When AlZnON(012) (Pmc2₁, #26) is calculated with r²SCAN+rVV10 (remark: may be polar), the surface energy per unit area is 2.11 J/m2.
We ran Boltzmann equation in r²SCAN on CdGaON (Pca21) and found that its r2SCAN BTE coherent share of κ_lat at 300 K is 1.17 %, its κ_ph anisotropy ratio (max/min, 300 K, r2SCAN-BTE) is 1.38, its r2SCAN phonon thermal conductivity κ_ph in the direction of poorest heat conduction at 300 K is 12.2 W/m·K, its r2SCAN BTE mode-averaged phonon linewidth normalized by frequency at 300 K is 0.95 % and its r2SCAN BTE lattice thermal conductivity at 300 K, averaged over x, y and z is 14.01 W/m·K.
We ran GGA-PBEsol on CuYSb₂ (P4/nmm, #129) and found that its heat of formation is -0.67 eV/atom.
When InAu₂Ag₂ (C2/c, #15) (wavelength: 248, thickness: 10) is calculated with r²SCAN, the colour coordinate b* is 11, the C* is 11, the flat-surface solar absorptance is 19 %, the light transmittance τ_v of a layer of thickness 10 nm under daylight illumination is 38 %, the photon-energy span of the hyperbolic band is 0.00 eV and the difference in reflectivity between polarization directions at a wavelength of 248 nm is 3 points.
When BiGa₂Ca₅ (I4/mcm, #140) is calculated with r²SCAN, the heat of formation is -0.65 eV/atom.
We ran HSE on CuYBaS₃ (Cmcm, #63) and found that its aa component of the lattice thermal conductivity tensor at 300 K (phonon Boltzmann equation, DFT-HSE06) is 3.59 W/m·K, its κ_lat along the b axis at 300 K from the phonon Boltzmann equation in HSE06 is 1.77 W/m·K, its HSE06 κ_ph(300 K) along the crystallographic c axis from the Peierls–Boltzmann equation is 1.98 W/m·K, its phonon mean free path at which the normalized cumulative κ_L reaches 0.5 (BTE with HSE06, T = 300 K) is 16.5 nm, its orientation-averaged phonon thermal conductivity at 300 K excluding phonon-isotope scattering (BTE with the HSE06 hybrid functional) is 2.46 W/m·K and its proportion of heat-carrying phonon scattering due to 4-phonon interactions at 300 K (Peierls-Boltzmann equation, HSE06 hybrid functional) is 11.8 %.
When Ti₈BiO₇ (Cmmm, #65) is calculated with r²SCAN, the shear modulus G is 91 GPa and the elastic modulus is 231 GPa.
We ran Boltzmann equation in the hybrid HSE06 on CdMg₄Se₅ (R3m, #160) and found that its κ_C/(κ_P + κ_C) at 300 K (phonon BTE, HSE06) is 1.15 %, its lattice thermal conductivity anisotropy ratio κ_max/κ_min at 300 K (BTE, HSE06) is 2.22, its lowest principal lattice thermal conductivity (LTC) at 300 K from an HSE06 phonon BTE calculation is 5.39 W/m·K, its HSE06-BTE average phonon linewidth normalized by frequency at 300 K is 1.01 % and its Tr(κ_ph)/3 at 300 K at the HSE06 level is 9.8 W/m·K.